{"formula": "HfO₂(1̄11) (monoclinic, hydroxylated, terminal OH 2.3/nm², bridging OH 2.3/nm²)", "case": "band of the bend of OH bonded to two Hf (the higher in wavenumber of 2 such; 2 modes per cell) at the reacting site before the step O-H* + Si2Cl6 → O-Si(SiCl3)Cl2* + HCl (SiCl3 = trichlorosilyl), 1.3 nm² surface cell", "xc": "rev-vdW-DF2", "remark": "not checked against measurements", "IR intensity per cell with the field normal to the surface [km/mol]": 1.4}
{"formula": "alpha-Al₂O₃", "case": "Au substituting for Al (AuAl), charge -1, spin 1/2, about C1 symmetry, nucleus: O with 3 Al at 1.82 to 1.96 Å and 1 Au at 2.26 Å, 2.26 Å from the atom with the most spin", "xc": "HSE06", "¹⁷O isotropic hyperfine coupling constant [MHz]": -54.5, "anisotropic ¹⁷O hyperfine coupling constant b (A∥ = a + 2b) [MHz]": -18.0, "¹⁷O quadrupole coupling constant [MHz]": 2.15, "asymmetry parameter η": 0.79, "∫(ρ↑ − ρ↓) dV over the atom's Voronoi cell [electrons]": 0.103, "s-orbital spin population in the atom's PAW sphere [electrons]": 0.007}
{"formula": "InGaZnO4", "sg": "P2/m", "case": "W on In's site next to a vacancy of Zn, Ga and Zn ordered in rows, charge 0, spin 1/2, on the In site with 6 O at a mean 2.19 Å, about C1 symmetry, nucleus: In with 6 O at 2.15 to 2.23 Å, 3.34 Å from the atom with the most spin", "xc": "PBEsol on HSE06 geometries", "remark": "sensitive to the k-mesh", "¹¹⁵In nuclear quadrupole coupling constant [MHz]": 201, "∫(ρ↑ − ρ↓) dV over the atom's Voronoi cell [electrons]": 0.025}
{"formula": "ZrHfO₄", "sg": "Pc, No. 7", "case": "Si substituting for Hf (SiHf), spin-polarized, total moment 0 μB at charge state 0 and 1 μB at charge state -1, not the lowest-energy structure but a metastable one at charge state 0", "xc": "HISS", "remark": "one vibration describes it poorly; such values missed their lab check", "Huang–Rhys S of the final charge state 0 after a vertical transition at the geometry of charge state -1": 44, "effective harmonic phonon energy of the q = 0 potential energy curve in the 0/-1 configuration coordinate diagram [meV]": 50, "effective harmonic phonon energy of the q = -1 potential energy curve in the 0/-1 configuration coordinate diagram [meV]": 31}